| crystal | method | nuclear memories per centre |
|---|---|---|
| negatively charged NV center with Ge at a side site in 3C-SiC containing 2.4% ¹³C and 2% ²⁹Si at a strain of (−2%, −2%, 0%) | r2SCAN hyperfine tensors | 0.555 |
| NV⁻ center in diamond (0.57% ¹³C) with Ge at both the cap and back sites under (+2, +2, −2)% strain | r2SCAN hyperfine tensors | 0.242 |